At the HSE12 level, the (101) surface of tetragonal Nb4ZnSi in #124 (film thickness 7.8 Å) shows a workfunction of 4.03 eV. At the LDA level, hexagonal Nb2Ni3Al in #194 (remark: doubtful: it includes the strain energy of another functional's geometry) shows an E_f of -0.37 eV atom⁻¹. According to r2SCAN, the (010) surface of monoclinic Zn3SeTe2 in #9 (film thickness 18.8 Å) has a surface energy per unit area of 0.36 J/m^2. According to HSE06, the (110) surface of tetragonal Pt8Sb in #139 (film thickness 11.9 Å) (remark: doubtful: it includes the strain energy of another functional's geometry) has a surface energy per unit area of 1.97 J/m^2. At the LDA level, the (001) surface of monoclinic potassium hexafluoroarsenate (KAsF6) in #12 (film thickness 12.6 Å) shows a CBM depth below vacuum of 4.33 eV. According to PBEsol, an Au(Pd) center (site 3 of 3) in tetragonal La2Pd4InSi3 in #115 (1/16 substitution) has a substitution energy of 0.42 eV. According to TASK, the (010) surface of InAlSe2 in C2/c (12.1 Å film) has a CBM depth below vacuum of 4.85 eV. At the SCAN level, tetragonal TiNbAl6 in #123 shows a N(E) within ~0.4 eV of EF of 0.527 states/eV per atom. According to r2SCAN-L, tetragonal Al2TeS in #123 has a N(E) within ~0.4 eV of EF of 0.344 states/eV per atom and an E_mix (ref. AlTe and AlS, both Fm-3m) of 97.61 meV/atom. According to PBEsol, a Pd(Cu) center in tetragonal Ti3WCu2 in #123 (doped with 6.25% palladium) has a N(E) within ~0.4 eV of EF of 1.101 states/eV per atom. According to HISS, VRuTe3 in R-3 (remark: doubtful: the cell and its end members may not have kept one structure) has an E_mix (ref. Ru2Te3 and V2Te3, both R-3) of 23.46 meV/atom. At the BEEF-vdW level, a Vac(Ni) (q = 0) center in hexagonal VNi2Ga in #194 (periodic cell with 32 atoms) shows a N(E) within ~0.4 eV of EF of 0.811 states/eV per atom, a spin polarisation of the electronic states near the Fermi level of 5.19 %, a total spin magnetic moment of the cell of 1.364 μB and a highest spin magnetic moment among all atomic sites of 1.240 μB. According to LDA, the (100) surface of tetragonal LaCoBN in #129 (film thickness 16.6 Å) has a workfunction of 3.28 eV. At the LDA level, a W(Co) center (12-fold site) in hexagonal Co2Al5 in #194 (1/8 substitution) shows a N(E) within ~0.4 eV of EF of 0.389 states/eV per atom. According to PBEsol, the (100) surface of tetragonal CoPt2Ni in #139 (film thickness 3.8 Å) has a workfunction of 5.46 eV. At the PBEsol level, the (001) surface of inverse perovskite Sr3GeO in #62 (film thickness 7.1 Å) shows an ionization energy of 2.03 eV.